DFT results

| Formula | Case | Theory | Remark | Result |
|---|---|---|---|---|
| the gas-phase reaction Ir(MeCp)(cod) → Ir(cod) + MeCp | cod: 1,5-cyclooctadiene | RPBE//PBE0-D3(BJ) | not checked against measurements | ΔHr(T = 298 K) 360.2 kJ/mol |
| acac_ad + HCOOH_ad → Hacac_ad + HCOO_ad on the (321) surface of Mo | Hacac: acetylacetone (enol), acac: acetylacetonate | optB88-vdW//rev-vdW-DF2 | the same calculation in rev-vdW-DF2 missed its lab check; the barrier may be too low, as DFT didn't follow the whole path | reaction barrier referenced to the separately adsorbed reactants 0.97 eV |
| monoclinic HfO₂ | C_O, charge +3, spin 1/2, on the O site with 3 Hf at a mean 2.08 Å, about C1 symmetry, nucleus: Hf with 7 O at 2.07 to 2.20 Å, 2.91 Å from the atom with the most spin | DD-PBE0 on HSE06 geometries | - | site spin magnetisation (Voronoi-cell integration) 0.008 electrons |
| Al(CH₃CH(CH₂)CH₃)2 on the Al termination of RuAl(100) | - | r2SCAN+rVV10//rev-vdW-DF2 | the same calculation in rev-vdW-DF2 missed its lab check | E_f [reference phases: Al(s), CH₄(g), H₂(g)] 4.99 eV |
| low-density amorphous InGaZnO₄ (4.75 g/cm³) | O atom (bonded to 2 Ga and 1 Zn; 2.79 Å from the defect) at an O vacancy holding one H (charge -1; as H on metal; the missing O was bonded to 1 In, 1 Ga and 1 Zn; nearest metals Zn at 1.6 Å, Ga at 2.0 Å, In at 2.5 Å, Ga at 3.2 Å and Zn at 3.7 Å) | DFT (r2SCAN) | not checked against measurements; a learned potential made the glass; metals trap two of the electrons, and in HSE06 such forms are almost never as stable as charge +1; without the cell's charged background, about 0.2 eV higher per unit of positive charge; with the core hole its sign may differ | initial-state O 1s core-level binding energy shift relative to the O average in the defect-free film 0.06 eV; initial-state contribution to the O 1s binding energy shift, referenced to the same atom with no defect present -0.21 eV |
| t-ZrO₂:Ca (P42/nmc) with 6.25% Ca on the cation sublattice and 3.12% charge-compensating V_O on the O sublattice | stress-free, one quasi-random Zr30Ca2O62 cell | hybrid DFT (HSE06) | not checked against measurements; the tetragonal cell is distorted, and is tetragonal only on average | computed bandgap energy (counting any defect levels) 5.64 eV |
| a shorted capacitor of polar (Pca21) Hf0.5Zr0.5O2 (001) between Mo(111) electrodes | 8 cation planes thick, ordered alloy, bcc Mo strained to fit the film, abrupt single-domain model, polarization counted from cubic fluorite | r2SCAN+rVV10 | not checked against measurements | algebraically smaller principal strain of the electrode made commensurate with the film (compression negative) -6.3 %; maximum principal strain of the electrode matched to the film (tensile positive) -0.9 % |
| single gas-phase pair of neutral Sc atoms | lowest electronic state found, relative to the separate atoms | scalar-relativistic MP2 | not checked against measurements | interaction energy at a separation of 2.2 Å -0.294 eV |